Computed values

With r2SCAN+rVV10, we obtain for amorphous In39Sn39Zn22 oxide (remark: a learned potential made the glass; this method failed its lab check; its conductivities tend to be low) an AF thermal conductivity at 600 K of 0.912 W/(m·K). With r2SCAN+rVV10, we obtain for (In2O3)0.709(SnO2)0.291 glass (remark: a learned potential made the glass; this method failed its lab check; its conductivities tend to be low) an AF thermal conductivity at 100 K of 0.449 W/(m·K), an AF thermal conductivity at 150 K of 0.591 W/(m·K), an AF thermal conductivity at 200 K of 0.690 W/(m·K), an AF thermal conductivity at 250 K of 0.758 W/(m·K), an AF thermal conductivity at 400 K of 0.859 W/(m·K) and an AF thermal conductivity at 500 K of 0.889 W/(m·K). With r2SCAN+rVV10, we obtain for (Ta2O5)0.396(SiO2)0.313(Al2O3)0.097(TiO2)0.194 glass (remark: a learned potential made the glass; this method failed its lab check; its conductivities tend to be low) an AF thermal conductivity at 600 K of 0.833 W/(m·K). Calculations on Zr0.34La0.31Mg0.24Hf0.11O1.332N0.182 glass with r2SCAN+rVV10 (remark: a learned potential made the glass; this method failed its lab check; its conductivities tend to be low) yield an AF thermal conductivity at 600 K of 0.936 W/(m·K). With r2SCAN+rVV10, we obtain for (SiO2)0.947(Al2O3)0.053 glass (remark: a learned potential made the glass; this method failed its lab check; its conductivities tend to be low) an AF thermal conductivity at 600 K of 1.14 W/(m·K). With r2SCAN+rVV10, we obtain for (SiO2)0.754(P2O5)0.093(CaO)0.153 glass (remark: a learned potential made the glass; this method failed its lab check; its conductivities tend to be low) an AF thermal conductivity at 600 K of 0.992 W/(m·K). With r2SCAN+rVV10, we obtain for Y18.18Hf18.18O63.64 glass (at.%) (remark: a learned potential made the glass; this method failed its lab check; its conductivities tend to be low) an AF thermal conductivity at 100 K of 0.428 W/(m·K), an AF thermal conductivity at 150 K of 0.586 W/(m·K), an AF thermal conductivity at 200 K of 0.699 W/(m·K), an AF thermal conductivity at 250 K of 0.777 W/(m·K), an AF thermal conductivity at 400 K of 0.897 W/(m·K) and an AF thermal conductivity at 500 K of 0.932 W/(m·K). With r2SCAN+rVV10, we obtain for (SnO2)0.742(In2O3)0.258 glass (remark: a learned potential made the glass; this method failed its lab check; its conductivities tend to be low) an AF thermal conductivity at 600 K of 0.895 W/(m·K). Calculations on C78H22 glass (1.854 g/cm3) with r2SCAN+rVV10 (remark: a learned potential made the glass; this method failed its lab check; its conductivities tend to be low) yield an AF thermal conductivity at 100 K of 0.354 W/(m·K), an AF thermal conductivity at 150 K of 0.589 W/(m·K), an AF thermal conductivity at 200 K of 0.811 W/(m·K), an AF thermal conductivity at 250 K of 1.01 W/(m·K), an AF thermal conductivity at 400 K of 1.43 W/(m·K) and an AF thermal conductivity at 500 K of 1.60 W/(m·K). With r2SCAN+rVV10, we obtain for Si0.67La0.28Al0.05O1.357N0.318 glass (remark: a learned potential made the glass; this method failed its lab check; its conductivities tend to be low) an AF thermal conductivity at 100 K of 0.341 W/(m·K), an AF thermal conductivity at 150 K of 0.473 W/(m·K), an AF thermal conductivity at 200 K of 0.569 W/(m·K), an AF thermal conductivity at 250 K of 0.640 W/(m·K), an AF thermal conductivity at 400 K of 0.766 W/(m·K) and an AF thermal conductivity at 500 K of 0.810 W/(m·K). Calculations on Ge25Si7Sb20Te48 glass (at.%) with r2SCAN+rVV10 (remark: a learned potential made the glass; this method failed its lab check; its conductivities tend to be low) yield an AF thermal conductivity at 100 K of 0.133 W/(m·K), an AF thermal conductivity at 150 K of 0.138 W/(m·K), an AF thermal conductivity at 200 K of 0.140 W/(m·K), an AF thermal conductivity at 250 K of 0.141 W/(m·K), an AF thermal conductivity at 400 K of 0.142 W/(m·K) and an AF thermal conductivity at 500 K of 0.143 W/(m·K). With r2SCAN+rVV10, we obtain for (ZrO2)0.67(TiO2)0.33 glass (remark: a learned potential made the glass; this method failed its lab check; its conductivities tend to be low) an AF thermal conductivity at 100 K of 0.494 W/(m·K), an AF thermal conductivity at 150 K of 0.720 W/(m·K), an AF thermal conductivity at 200 K of 0.884 W/(m·K), an AF thermal conductivity at 250 K of 0.999 W/(m·K), an AF thermal conductivity at 400 K of 1.18 W/(m·K) and an AF thermal conductivity at 500 K of 1.24 W/(m·K).